Calculations on Ni3Pt(010) surface (Pmmm) (top layer NiPt, then 2 Ni) with r2SCAN meta-GGA yield an E_vac − EF of 5.28 eV. Calculations on K2NiF4-type Ba2RuO4(101) surface (I4/mmm) (top layer half a layer of O, then Ba) with r2SCAN meta-GGA yield an E_vac − EF of 2.12 eV. With r2SCAN meta-GGA, we obtain for the (110) surface of Pr3InO (Pm-3m) (ending in PrInO over 2 Pr) an E_vac − EF of 2.78 eV. Calculations on La2Mg4RhIr(100) surface (Amm2) (top layer Mg, then LaRh) with r2SCAN meta-GGA yield an E_vac − EF of 3.29 eV.